SnInAu2Ba, (100)-oriented slab, thickness ≈ 9 Å, Ag substituted for the outermost Au by DFT (LDA) -> work function 3.7 eV
ordered Ba0.5Sr0.5O (11-20) surface [P-6m2, no. 187], 9.1 Å thick film by rigid-ion Morse (force field) -> surface energy 1.0 J/m2